First-principles data

[r2SCAN+rVV10 with PBEsol's Born charges and ε∞] rutile-structured TiO2 with P-for-Ti and N-for-O substitutions (2 and 2, respectively, per 8-f.u. supercell), lowest arrangement found, stress-free, space group C2, the ideal rutile cell's axes a ≤ b, single domain at 0 K and fixed strain (remark: this method missed its lab check; the rutile cell is partly reconstructed; the cell is polar, so this may be a frozen ferroelectric's response; undoped rutile TiO2 comes out much too soft): average total (electronic + ionic) dielectric constant = 31.0, static k-value in the a direction = 21.2, static dielectric constant along b = 21.2, c-axis static κ = 50.5
[CCSD(T)//ωB97X-D3(BJ)] gaseous CBr2I, name: dibromoiodomethyl radical: adiabatic ionization potential = 7.69 eV
[r2SCAN-D4//ωB97X-D3(BJ)] dissociative attachment of a free electron to AlH3(PH3) (gas phase, products AlH2(PH3)⁻ and H) (remark: not checked against measurements): thermodynamic energy threshold E_thr at 0 K = 2.61 eV
[RPBE//rev-vdW-DF2] fragmentation SiICH3(a) → CH3(a) + SiI(a) on (210)-oriented TiSi with silicon termination (axis convention b < c < a) (remark: not checked against measurements): surface reaction energy ΔE, each adsorbate in its own cell = 0.92 eV
[DFT (r2SCAN)] P occupying Cu sites at the (211) twin boundary of θ-CuAl2, one solute atom per 0.74 nm² (remark: not checked against measurements): change in Griffith work of interfacial separation per solute atom (Rice-Wang, negative if embrittling), solute at the energetically preferred site on either fracture surface = -1.47 eV, W_sep(segregated) − W_sep(clean), solute at the lowest-energy site on either fracture surface = -0.32 J m⁻², free surface segregation energy E_seg (bulk CuAl2 substitutional reference, solute in its lowest-energy site on either fracture surface, exothermic negative) = -1.69 eV
[RPBE on rescaled r2SCAN geometries] orthorhombic RhSi in Pnma, orthorhombic, freestanding 0.31 nm thick membrane with (010) surface orientation, made, 2 atomic layers: density of states at the Fermi level = 0.563 states/(eV atom)
[PBE0-D3(BJ)/SMD//B3LYP-D4] aqueous cleavage of the Si-O bond of Si(OH)-O at a corner of the cube Si8O12, whose other corners bear H (a cluster model of SiO2) by F⁻, 3 further explicit waters, etchant at 1 mol/L, associative path (remark: this method missed its lab check; the change with temperature is unreliable; B3LYP-D4 and ωB97M-V disagree, so the saddle may be misplaced): log10 of the Eyring rate constant per bond (s⁻¹) at 80 °C and 1 M etchant = -6.4
[r2SCAN+rVV10//rev-vdW-DF2] AlI3 on the mixed aluminum/scandium-terminated Al3Sc (111) surface (remark: the same calculation in rev-vdW-DF2 missed its lab check on binding energies): harmonic Gibbs free energy of adsorption at 10 Pa and 200 °C = -1.23 eV, harmonic Gibbs free energy of adsorption at 10 Pa and 300 °C = -0.97 eV, harmonic Gibbs free energy of adsorption at 10 Pa and 400 °C = -0.71 eV
[harmonic transition-state theory on r2SCAN+rVV10//rev-vdW-DF2] the reaction SiH* → H* + Si* on Ir(111) (remark: the same calculation in rev-vdW-DF2 missed its lab check on barriers; the saddle is mainly another motion than the bond's breaking): log10(kf/s⁻¹) at 200 °C = 5.5, log10(kf/s⁻¹) at 300 °C = 6.8, log10(kf/s⁻¹) at 400 °C = 7.8, log10(k_rev/s⁻¹) at 300 °C, per site at unit coverages = 6.7
[DFT (PBEsol)] tetragonal OsLaSi3 in I4mm, tetragonal, r2SCAN structure: ballistic-limit conductance per cross-sectional area, current crossing the (001) plane = 0.524 ×10¹⁵ S/m², ballistic-limit conductance per cross-sectional area, current crossing the (100) plane = 0.367 ×10¹⁵ S/m², ballistic-limit conductance per cross-sectional area, current crossing the (110) plane = 0.356 ×10¹⁵ S/m², ballistic-limit conductance per cross-sectional area, current crossing the (101) plane = 0.399 ×10¹⁵ S/m², ballistic-limit conductance per cross-sectional area, current crossing the (111) plane = 0.375 ×10¹⁵ S/m²
[rev-vdW-DF2] the reaction Pt(CH2)* → Pt* + CH2* on Pt(111) (remark: this method puts whole depositions too far uphill): surface reaction energy ΔE, each adsorbate in its own cell = 0.28 eV
[DFT (r2SCAN)] amorphous In-Ga-Zn oxide (In:Ga:Zn = 1:1:2), O atom (bonded to 1 In, 1 Ga and 2 Zn at 1.93 to 2.19 Å), defect-free, quenched sample 4 (remark: such values missed their lab check; a learned potential made the glass): electric quadrupole coupling constant C_Q of the O-17 nucleus = 2.27 MHz, electric field gradient asymmetry parameter = 0.17